Calculated properties

According to HSE06 hybrid DFT, rhombohedral Hf3N8TaZr4 [R-3m] has an average DOS within approximately ±0.4 eV of the Fermi level of 0.275 states/eV per atom. According to HSE06 hybrid DFT, neutral antisite Hf on the Pt sublattice in cubic Hf6PtSn [Pm-3] (supercell of 32 atoms) has an average DOS within approximately ±0.4 eV of the Fermi level of 0.818 states/eV per atom. At the r2SCAN meta-GGA level, rhombohedral Ca4Ge3Pt4Si [R3] shows an average DOS within approximately ±0.4 eV of the Fermi level of 0.268 states/eV per atom, a shear modulus (VRH average) of 15.39 GPa, an E_VRH of 43.54 GPa, an E_mix (ref. CaPtSi and CaPtGe, both P213) of -3.117 meV atom⁻¹, a ν (Hill average) of 0.414 and a polycrystalline longitudinal elastic wave velocity v_l of 3.764 km/s. According to r2SCAN meta-GGA, tetragonal Ag2GaTi [P4/mmm] has an average DOS within approximately ±0.4 eV of the Fermi level of 0.513 states/eV per atom, a spin polarisation in the vicinity of the Fermi level of 7.92 % and a maximum local spin moment of 1.038 μ_B. At the WC level, a neutral Te vacancy in trigonal AsTe2Y3 [P-3m1] (supercell of 54 atoms) shows an average DOS within approximately ±0.4 eV of the Fermi level of 0.487 states/eV per atom. According to r2SCAN meta-GGA, substitutional Ag on the Au site (next to 6 Al and 3 Sc) in hexagonal AlAuSc [P-62c] (1-in-12 replacement) (remark: doubtful: it relaxed to a cell whose proportions differ from the given one's by over 8%) has an average DOS within approximately ±0.4 eV of the Fermi level of 0.429 states/eV per atom. According to HSE06 hybrid DFT, a neutral Y interstitial in trigonal CuGaMg3PdY3 [P3] (supercell of 27 atoms) has an average DOS within approximately ±0.4 eV of the Fermi level of 0.517 states/eV per atom. At the mTASK level, Sc3NiAu2 [P-3m1] shows an average DOS within approximately ±0.4 eV of the Fermi level of 0.585 states/eV per atom. According to rev-vdW-DF2, substitutional C on the B site in trigonal BHf4In2N [P-3m1] (1-in-4 replacement) has an average DOS within approximately ±0.4 eV of the Fermi level of 0.352 states/eV per atom. According to r²SCAN+rVV10, tetragonal Pd5Ti3 [P4/mmm] has an average DOS within approximately ±0.4 eV of the Fermi level of 0.689 states/eV per atom. According to DFT (PBEsol), neutral antisite As on the Mn sublattice in hexagonal AsMnRh [P63mc] (supercell of 36 atoms) has an average DOS within approximately ±0.4 eV of the Fermi level of 0.530 states/eV per atom, a spin polarisation in the vicinity of the Fermi level of -8.20 %, a net spin magnetic moment per cell of 36.81 μ_B and a maximum local spin moment of 3.446 μ_B. According to r2SCAN meta-GGA, cubic Cu4SnZn [F-43m] has an average DOS within approximately ±0.4 eV of the Fermi level of 0.245 states/eV per atom. According to r2SCAN meta-GGA, Zr3ZnIn2 [P4/mmm] has an average DOS within approximately ±0.4 eV of the Fermi level of 0.645 states/eV per atom. At the r²SCAN+SOC level, L12 Ir3Sc [Pm-3m] shows an average DOS within approximately ±0.4 eV of the Fermi level of 0.871 states/eV per atom. At the DFT (PBEsol) level, tetragonal BaLaSb [I4/mmm] (remark: doubtful: it relaxed to a cell whose proportions differ from the given one's by over 8%) shows an average DOS within approximately ±0.4 eV of the Fermi level of 1.124 states/eV per atom, a shear modulus (VRH average) of 15.51 GPa, an E_VRH of 40.51 GPa, a ν (Hill average) of 0.306, a polycrystalline longitudinal elastic wave velocity v_l of 3.033 km/s and a transverse acoustic velocity v_T in polycrystalline form of 1.603 km/s. At the vdW-DF-cx level, rhombohedral La8P3SbTe4 [R-3m] shows an average DOS within approximately ±0.4 eV of the Fermi level of 0.427 states/eV per atom. At the DFT (PBEsol) level, a neutral Pd vacancy (next to 4 Cu, 4 Pd and 4 Sn) in tetragonal CuPd2Sn [P4/mmm] (supercell of 32 atoms) shows an average DOS within approximately ±0.4 eV of the Fermi level of 0.464 states/eV per atom. At the DFT (PBEsol) level, substitutional W on the Mo site in trigonal molybdenum mononitride [P3m1] (1-in-18 replacement) shows an average DOS within approximately ±0.4 eV of the Fermi level of 0.543 states/eV per atom. At the HISS level, a neutral Pt interstitial in ScPtGe [Pnma] (24-atom cell) shows an average DOS within approximately ±0.4 eV of the Fermi level of 0.224 states/eV per atom. According to DFT-LDA, monoclinic C3NSi2Ti8 [Cm] has an average DOS within approximately ±0.4 eV of the Fermi level of 0.464 states/eV per atom and an E_mix (ref. Ti4SiN2 and Ti4SiC2, both Cmcm) of -7.474 meV atom⁻¹. According to DFT-LDA, substitutional F on the B site in tetragonal dicobalt boride [I4/mcm] (1-in-8 replacement) has an average DOS within approximately ±0.4 eV of the Fermi level of 1.064 states/eV per atom, a spin polarisation in the vicinity of the Fermi level of -58.76 %, a net spin magnetic moment per cell of 19.59 μ_B and a maximum local spin moment of 1.442 μ_B. At the DFT (PBEsol) level, Sr substituting for Ca in BaCaIr2N2 [P-4m2] (1 in 4) shows an average DOS within approximately ±0.4 eV of the Fermi level of 0.337 states/eV per atom. At the HSE06 hybrid DFT level, Hg substituting for Ga in V2GaC [P63/mmc] (1 in 8) shows an average DOS within approximately ±0.4 eV of the Fermi level of 0.405 states/eV per atom. According to HSE06 hybrid DFT, substitutional Ge on the Nb site in cubic perovskite BaNbO3 [Pm-3m] (with 25% germanium) has an average DOS within approximately ±0.4 eV of the Fermi level of 0.263 states/eV per atom. According to TM, a neutral Cu vacancy (10-fold site) in tetragonal Ba2BiCu3O6 [P4/mmm] (supercell of 48 atoms) has an average DOS within approximately ±0.4 eV of the Fermi level of 0.512 states/eV per atom. At the r²SCAN+D3(BJ) level, substitutional Ge on the Sb site in tetragonal LaSbSn2 [P4/mmm] (1-in-8 replacement) shows an average DOS within approximately ±0.4 eV of the Fermi level of 0.570 states/eV per atom. According to HSE06 hybrid DFT, C14 TiZn2 [P63/mmc] has an average DOS within approximately ±0.4 eV of the Fermi level of 0.339 states/eV per atom, a spin polarisation in the vicinity of the Fermi level of -5.59 % and a maximum local spin moment of 1.325 μ_B. At the HSE06 hybrid DFT level, monoclinic BeCuSeTe [Cc] shows an average DOS within approximately ±0.4 eV of the Fermi level of 0.435 states/eV per atom. At the r2SCAN meta-GGA level, neutral antisite Bi on the Pd sublattice (site 5 of 5) in tetragonal AuBiPd14 [P4/mmm] (supercell of 32 atoms) shows an average DOS within approximately ±0.4 eV of the Fermi level of 1.104 states/eV per atom. According to r2SCAN meta-GGA, trigonal C2N3Nb3Ta2 [P3m1] has an average DOS within approximately ±0.4 eV of the Fermi level of 0.434 states/eV per atom. At the BEEF-vdW level, cubic In7Ni3 [Im-3m] shows an average DOS within approximately ±0.4 eV of the Fermi level of 0.293 states/eV per atom. At the r2SCAN meta-GGA level, substitutional Ta on the Zr site in tetragonal Ge2WZr2 [P4/mbm] (1-in-12 replacement) shows an average DOS within approximately ±0.4 eV of the Fermi level of 0.343 states/eV per atom.